Simulation summary

At the r²SCAN+U shifted to the HSE06 gap level, triclinic Li$_2$NiO$_8$W$_2$ (P$\bar{1}$) shows an E$_{onset}$ (direct absorption, α = 1/μm) of 4.72 eV, a calculated offset of the absorption onset above the band gap of 0.07 eV, an E$_{onset}$ (direct absorption, α = 10/μm) of 5.05 eV, an absorption coefficient at 589 nm from direct transitions of 0.00 per μm and an ideal solar cell efficiency η (thickness L = 0.5 μm, direct absorption) of 0.0 %. At the r²SCAN shifted to the HSE06 gap level, triclinic ClF$_6$HK$_2$ (P$\bar{1}$) shows an E$_{onset}$ (direct absorption, α = 1/μm) of 5.93 eV, a calculated offset of the absorption onset above the band gap of 0.17 eV, an E$_{onset}$ (direct absorption, α = 10/μm) of 6.44 eV, an absorption coefficient at 589 nm from direct transitions of 0.00 per μm and an ideal solar cell efficiency η (thickness L = 0.5 μm, direct absorption) of 0.0 %. At the r²SCAN+U shifted to the HSE06 gap level, rhombohedral BaF$_6$Ni (R$\bar{3}$m) shows an E$_{onset}$ (direct absorption, α = 1/μm) of 4.58 eV, a calculated offset of the absorption onset above the band gap of 0.26 eV, an E$_{onset}$ (direct absorption, α = 10/μm) of 4.68 eV, an absorption coefficient at 589 nm from direct transitions of 0.00 per μm and an ideal solar cell efficiency η (thickness L = 0.5 μm, direct absorption) of 0.0 %. According to r²SCAN shifted to the HSE06 gap, CaAl2S4 (Cccm) has an E$_{onset}$ (direct absorption, α = 1/μm) of 5.39 eV, a calculated offset of the absorption onset above the band gap of 0.55 eV, an E$_{onset}$ (direct absorption, α = 10/μm) of 5.75 eV, an absorption coefficient at 589 nm from direct transitions of 0.00 per μm and an ideal solar cell efficiency η (thickness L = 0.5 μm, direct absorption) of 0.0 %.